DFT-PBEsol run on Y2PtCuAl4 intermetallic in Amm2, cell parameters taken from Sc2PtCuAl4 finished: total EPC strength λ = 0.232, electronic MFP λe (T = 300 K) = 12.18 nm